Relaxed structures from a DFT study of the gas-phase silylation RuOF4 + SiH2Cl2 → RuO(SiHCl2)F3 + HF

They can include metastable forms and fragments. Learned potentials proposed many of the starting structures.

A free molecule (2 Cl, 3 F, 1 H, 1 O, 1 Ru and 1 Si atoms, singlet), relaxed in ωB97X-D3(BJ):
9
pbc="F F F"
Ru 0.016 0.801 0.835
Cl 1.534 -1.496 -1.234
Si -0.338 -0.881 -0.85
H -1.197 -1.932 -0.291
Cl -1.217 -0.007 -2.436
F 0.78 1.763 -0.571
F 0.211 -0.824 1.764
F 1.636 1.16 1.639
O -1.425 1.415 1.145
